orthorhombic ordered SnTe0.5S0.5 in #31, temperature: 900, bands: hse06; Boltzmann transport at a constant relaxation time (r2SCAN's bands fitted to HSE06's, with spin-orbit coupling); intrinsic (undoped) thermoelectric power at 900 K: 80 μV/K